compound	system	functional	remark	oxygen K-edge photoabsorption onset (defined by σ reaching 0.25 Mb) [eV]	normalized first moment of the O K-edge XAS spectrum over 528–548 eV [eV]	photon energy of the 1st of 3 absorption maxima at the oxygen K edge [eV]	O K-edge absorption peak energy (2nd of 3 peaks) [eV]	O K-edge absorption peak energy (3rd of 3 peaks) [eV]
low-density a-InGaZnO₄ (ρ = 4.75 g/cm³)	O atom (neighbours Ga at 1.92 Å (which has 4 O), In at 2.19 Å (5 O), In at 2.23 Å (5 O), Zn at 2.23 Å (4 O); 3.85 Å from the defect) at an O vacancy (charge 0; the missing O was bonded to 2 Ga and 1 Zn; nearest metals Ga at 2.1 Å, Ga at 2.4 Å, Zn at 2.6 Å, In at 3.6 Å and In at 3.6 Å), broadening = 1 eV, energy calibrated to expt. ZnO peak	r2SCAN with half a core hole	such values missed their lab check; a learned potential made the glass	531.67	538.62	534.2	538.9	545.6